Computed values

DFT (PBEsol) predicts that Ti5Rh intermetallic (C2/m) has an E_form of -0.29 eV/atom.